| Formula | Space group | System | Method | Remark | Defect formation enthalpy ΔHf [eV] |
|---|---|---|---|---|---|
| LaYNb2O8 | C2 | neutral Cu interstitial, 24-atom cell, from the pure elements | revPBE | doubtful: it includes the strain energy of another functional's geometry | 4.1 |